First-principles data

Task: estimate the ωB97M-V//ωB97X-D3(BJ) result for gaseous CoCl2(NH2)⁺ (sextet, cation of: amidodichlorocobalt) (remark: the quartet is spin-contaminated, so the true gap may differ much).
Answer: change in electronic energy from sextet to quartet 0.34 eV

Q: What does rev-vdW-DF2 give for the reaction Mo((CH3)3CN)2(N(CH3)2)2* + O* → Mo(CH3C(CH2)(CH3)N)((CH3)3CN)(N(CH3)2)2* + OH* on Mo(110) precovered with 4.6 O per nm² (1.75 nm² cell) (remark: this method missed its lab check on clean surfaces' barriers)?
A: The reaction barrier referenced to the separately adsorbed reactants is 1.91 eV.

Q: What does transition-state theory on r2SCAN+rVV10 give for bis(ethylcyclopentadienyl)ruthenium adsorbed on bare WC(0001), ending in W (0.88 nm² cell, gas at 10 Pa) (remark: not checked against measurements; crowded by its periodic images; the adsorbed molecule has a nearly broken bond)?
A: The lg θeq for molecular adsorption at 250 °C, with no reactions considered is 0.0.

Q: What does r²SCAN give for wurtzite Al0.67Sc0.33N with 8.33% B on the cation sublattice ((0001) film, -2% biaxial strain, one Al28Sc16B4N48 SQS, single-domain) (remark: not checked against measurements)?
A: The elastic stiffness C11 is 316 GPa, the elastic stiffness C12 is 164 GPa, the elastic stiffness C13 is 126 GPa, the elastic stiffness C33 is 234 GPa and the elastic stiffness C44 is 83 GPa.

Task: estimate the scalar-relativistic r2SCAN result for an isolated pair of neutral P and As atoms (lowest electronic state found, relative to the separate atoms) (remark: not checked against measurements).
Answer: interaction energy at a separation of 0.5 Å 992.8 eV, interaction energy at a separation of 0.6 Å 557.6 eV, interaction energy at a separation of 0.7 Å 318.9 eV, interaction energy at a separation of 0.8 Å 193.4 eV, interaction energy at a separation of 0.9 Å 123.3 eV and interaction energy at a separation of 1 Å 80.73 eV

Task: estimate the r2SCAN+rVV10//rev-vdW-DF2 result for Ru(Me-amd)2 adsorbed on Ru(10-15) (Me-amd: N,N'-dimethylacetamidinate) (remark: the same calculation in rev-vdW-DF2 missed its lab check).
Answer: formation energy taking Ru(s), CH4(g), NH3(g) and H2(g) as the reference states 5.59 eV

Task: estimate the r²SCAN result for an In atom (neighbours O at 2.11, 2.12, 2.17, 2.21 and 2.31 Å; H at 1.91 Å; nearest metal Ga at 3.27 Å; 1.92 Å from the defect) at interstitial H (charge -1; as H on metal; nearest metals In at 1.9 Å, In at 2.0 Å, Zn at 2.2 Å, Ga at 3.2 Å and Zn at 3.3 Å) in amorphous InGaZnO4 of low density (5.53 g/cm³) (remark: not checked against measurements; a learned potential made the glass; usually not the lowest form at this charge; without the cell's charged background, about 0.2 eV higher per unit of positive charge; with the core hole its sign may differ).
Answer: initial-state chemical shift of the In 1s binding energy from its mean in the defect-free film -0.27 eV and ΔEB(In 1s, initial state) with respect to the same site in the defect-free cell -0.43 eV

Task: estimate the r²SCAN result for substitutional In on the Ta site in amorphous Ta36Si14N50 (averaged over sites) (remark: not checked against measurements; a learned potential made the glass; other atoms move most in some hops; only 1 site gave a value; sites were chosen for an easy hop of the host's atom).
Answer: migration barrier into a neighboring Ta vacancy 0.60 eV

Q: What does binary-encounter-Bethe (BEB) theory on Hartree-Fock orbitals with an ωB97M-V threshold give for gaseous ZnCl(dmae) (name: chloro(2-dimethylaminoethoxo)zinc) (remark: not checked against measurements)?
A: The electron-impact ionization rate constant (Maxwellian EEDF, Te = 2 eV) is 3.4e-16 m³/s, the electron-impact ionization rate constant (Maxwellian EEDF, Te = 3 eV) is 2.9e-15 m³/s, the electron-impact ionization rate constant (Maxwellian EEDF, Te = 5 eV) is 2.1e-14 m³/s and the electron-impact ionization rate constant (Maxwellian EEDF, Te = 10 eV) is 1.2e-13 m³/s.

Q: What does r2SCAN+rVV10 give for the reaction Si-N + HF → Si-F + H-N of one molecule with one Si-N bond in amorphous SiBCN with 8 at.% H (Si28B24N54C8H10 model) (at one 1.86 Å bond picked for a low transition state, with the attacked Si bonded to 3 N and 1 C, and the leaving N to 3 Si at angles of 107° and 119° to the bond, at the transition state) (remark: the glass is a bond-switching model; the attacked bond doesn't fully break)?
A: The imaginary-mode wavenumber with the rest of the host held rigid is 176 cm⁻¹, the distance of the departing nitrogen atom from the attacked silicon atom is 1.95 Å, the distance between the attacked Si and the F of the molecule is 2.70 Å, the r(F_mol···H_transferred) is 1.25 Å and the distance between the leaving-group nitrogen and the transferring hydrogen is 1.20 Å.

Q: What does HSE06 ΔSCF on r2SCAN+rVV10 geometries give for a surface O atom (bonded to Si, and to Ru of the adsorbate; accepting an H bond from O; 0.4 Å below the adsorbate-free surface's top heavy atom) beside the adsorbed product of the step O-Ru(C5H5)* + N2H4 → O-Ru(NHNH2)* + CpH (earlier: RuCp2 binds at O-H and loses Cp as CpH) on α-cristobalite SiO2(101) with 4.9 single silanols per nm² (coverage 0.61 per nm²) (remark: its lab check passed, but had no case like this; the product may have lower forms)?
A: The O 1s binding energy (referenced to the vacuum level of the adsorbate-free surface, calibrated to one measured line) is 535.94 eV and the O 1s CLS relative to the substrate component is -2.01 eV.

Task: estimate the GGA-PBEsol result for Hf0.5Zr0.5O2, tetragonal, S.G. P42/nmc, 6.25% of cation sites occupied by Ge (on a (111) polar-phase template at +1% epitaxial strain, in its own energetically favored orientation, one Hf15Zr15Ge2O64 quasirandom configuration) (remark: not checked against measurements; the tetragonal cell is distorted, and is tetragonal only on average).
Answer: direction-averaged optical permittivity 5.27

Q: What does TASK give for H_i near the interfaces of the ZrO2/SiO2/Si(001) stack (1.7 Å into the amorphous SiO2 from interface 1, the upper (001) face of Si against SiO2, bonded to 1 O at charge +1, bonded to 1 Si at charge -1) (remark: one site in one model; shallow levels aren't counted; probably a metastable form; its depth differs with its charge)?
A: The equilibrium charge state at EF = E_VBM of Si is 1 e and the q(EF = EC), Si is -1 e.

Q: What does RPBE-D3//r2SCAN+rVV10 give for TiBr4 adsorbed on bare Si(100), with buckled dimers (p(2×2)) (coverage 0.85 per nm², intact) (remark: the same calculation in r2SCAN+rVV10 missed its lab check; partly dissociated, with a bond stretched by over 18%; the gap nearly closes, so it's sensitive to the cell and method; at best metastable, as a reacted form is lower in r2SCAN+rVV10)?
A: The adsorption energy, defined as E(adsorbate/surface) − E(surface) − E(free adsorbate) is -1.77 eV.

Q: What does r2SCAN + one-dimensional multiphonon theory with HSE06 coupling give for a substitutional Se impurity at the O site (Se_O) in monoclinic hafnia (space group P2_1/c, #14) (O site, CN = 3 (Hf), d_avg = 2.08 Å, M = 1 μB (q = +1), 0 μB (q = 0)) (remark: it has rearranged away from the named sites; one charge is never the lowest (negative U); from an extrapolated curve; other routes probably dominate; such values missed their lab check badly, and real capture can be far faster)?
A: The direct non-radiative multiphonon capture cross-section for electrons at 300 K, defect initially in charge state +1 is 6.3e-23 cm².

Task: estimate the harmonic transition-state theory on r2SCAN+rVV10//rev-vdW-DF2 result for the reaction RuO3(OH)* + H* → RuO3* + H2O* on Al-terminated RuAl(100) (remark: the same calculation in rev-vdW-DF2 missed its lab check on barriers; a much lower path may exist; probably too high; only an estimate, as no saddle converged).
Answer: log10 of the site-normalized forward rate constant in s⁻¹ at unit coverages, 200 °C -10.2, log10 of the site-normalized forward rate constant in s⁻¹ at unit coverages, 300 °C -5.9, log10 of the site-normalized forward rate constant in s⁻¹ at unit coverages, 400 °C -2.8 and lg(k_rev/s⁻¹) at 300 °C, site-normalised, unit coverages 3.5

Q: What does LAK give for CaMg2 (space group P63/mmc) (r2SCAN structure)?
A: The ρλ along the a axis at constant λ is 18.1 ×10⁻¹⁶ Ω m², the ρλ along the c axis at constant λ is 16.7 ×10⁻¹⁶ Ω m² and the resistivity-mean free path product ρλ in the constant-λ approximation (from the orientationally averaged conductivity) is 17.6 ×10⁻¹⁶ Ω m².

Task: estimate the r2SCAN+rVV10 result for perovskite SrTiO3 with 1 W for Ti and 1 Sr vacancy in 4 formula units (lowest arrangement found, stress-free, space group P1) (remark: not checked against measurements).
Answer: effective CN of Ti atoms 5.6, largest Ti displacement magnitude u_max from ideal positions 0.20 Å, avg. bond distance for W 1.908 Å, shortest W–ligand distance 1.841 Å, effective CN of W atoms 5.9 and largest W displacement magnitude u_max from ideal positions 0.07 Å

Q: What does ωB97M-V//r2SCAN+rVV10 give for AlCl3 on OH/H-terminated Ge(100)-(2×1), one of each per dimer, with the OH groups all on one side of the dimer row (associative (non-dissociative) adsorption at 0.78 nm⁻²) (remark: not checked against measurements)?
A: The E_ads (vs. ½ Al2Cl6) is -1.74 eV.

Task: estimate the HSE06-D3//r2SCAN+rVV10 result for atomic S adsorbed on amorphous Al2O3 with 7.2 OH per nm² (coverage 0.90 per nm², reacted: SOH (with OH from the surface, on Al)) (remark: not checked against measurements; one small patch, and a learned potential made the glass; the surface is metastable, as it has a lower form; other products may be lower).
Answer: reactive adsorption energy from the gas (negative if exothermic) -1.69 eV

Q: What does CCSD(T)//ωB97X-D3(BJ) give for the dissociative attachment process e + CH2CHO → H⁻ + CHCHO in the gas phase (parent molecule: vinoxy radical) (remark: not checked against measurements; a species has a lower, rearranged form)?
A: The thermochemical threshold at 0 K is 3.96 eV.

Task: estimate the r2SCAN+rVV10 result for AlN in the NaCl (B1) structure containing 25% magnesium and 25% hafnium on the metal sites (no applied stress, one SQS realization with cell contents Al24Mg12Hf12N48).
Answer: V per cation 19.49 Å³

Q: What does LC-ωPBE-D3(BJ)/SMD//B3LYP-D4 with no outer waters give for the reaction of [TiF5(OH)]²⁻ with HF in water to give [TiF6]²⁻ and H2O (remark: not checked against measurements, and ωB97M-V/SMD's mean absolute error on binding constants is 8.1 log units)?
A: The logarithmic equilibrium constant log K at 25 °C is 11.6.

Q: What does ωB97X-D3(BJ) give for gaseous GeFI (name: fluoroiodogermylene)?
A: The zero point energy (ZPE) is 0.069 eV.